Calculated properties

monoclinic CaB₂O₄ (Cc) by r2SCAN → electron density-of-states effective mass 6.4 mₑ, effective density of states for electrons at room temperature 4.1e+20 cm^-3, energy separation between the two lowest conduction bands 0.05 eV, valence-band hole effective mass 4.8 mₑ, density of states effective mass of holes 5.0 mₑ, effective density of states in the valence band at room temperature 2.8e+20 cm^-3
UNp2O6 (Immm) by r2SCAN → electron density-of-states effective mass 8.1 mₑ, effective density of states for electrons at room temperature 5.8e+20 cm^-3, separation between the lowest conduction band and the next one of the same spin 0.00 eV, valence-band hole effective mass 11 mₑ, density of states effective mass of holes 15 mₑ, effective density of states in the valence band at room temperature 1.4e+21 cm^-3
monoclinic Ca₂GaGeN (P2₁/m) by r2SCAN → electron density-of-states effective mass 2.1 mₑ, effective density of states for electrons at room temperature 7.7e+19 cm^-3, energy separation between the two lowest conduction bands 0.00 eV, valence-band hole effective mass 0.21 mₑ, density of states effective mass of holes 0.45 mₑ, effective density of states in the valence band at room temperature 7.6e+18 cm^-3
orthorhombic PbCuTe₂O₇ (Pbcm) by r2SCAN → electron density-of-states effective mass 2.1 mₑ, effective density of states for electrons at room temperature 7.9e+19 cm^-3, separation between the lowest conduction band and the next one of the same spin 0.00 eV, valence-band hole effective mass 4.4 mₑ, density of states effective mass of holes 7.0 mₑ, effective density of states in the valence band at room temperature 4.6e+20 cm^-3
monoclinic C₉H₁₄N₂O₇ (P2₁) by r2SCAN+rVV10 → electron density-of-states effective mass 7.1 mₑ, effective density of states for electrons at room temperature 4.8e+20 cm^-3, energy separation between the two lowest conduction bands 0.00 eV, valence-band hole effective mass 36 mₑ, density of states effective mass of holes 20 mₑ, effective density of states in the valence band at room temperature 2.2e+21 cm^-3
trigonal BaPaUO₆ (P3̄1c) by r2SCAN → electron density-of-states effective mass 4.9 mₑ, effective density of states for electrons at room temperature 2.7e+20 cm^-3, separation between the lowest conduction band and the next one of the same spin 0.00 eV, ΔE from CBM to opposite-spin CBM 0.20 eV, density of states effective mass of holes 30 mₑ, effective density of states in the valence band at room temperature 4.1e+21 cm^-3
rhombohedral K₄ZnAs₂ (R3̄m) by r2SCAN+rVV10 → electron density-of-states effective mass 0.27 mₑ, effective density of states for electrons at room temperature 3.4e+18 cm^-3, energy separation between the two lowest conduction bands 1.91 eV, valence-band hole effective mass 3.9 mₑ, density of states effective mass of holes 10 mₑ, effective density of states in the valence band at room temperature 8.5e+20 cm^-3
monoclinic CsRb₂GaO₃ (C2/m) by r2SCAN → electron density-of-states effective mass 0.39 mₑ, effective density of states for electrons at room temperature 6e+18 cm^-3, energy separation between the two lowest conduction bands 1.83 eV, valence-band hole effective mass 12 mₑ, density of states effective mass of holes 11 mₑ, effective density of states in the valence band at room temperature 9.1e+20 cm^-3